First-principles data

Ga₃AlIn₂N₆ (space group #6); SCAN+rVV10 (remark: doubtful: it includes the strain energy of another functional's geometry); mixing energy relative to InGa₂N₃ and InAl₂N₃ in the Pmn21 structure -3.196 meV/atom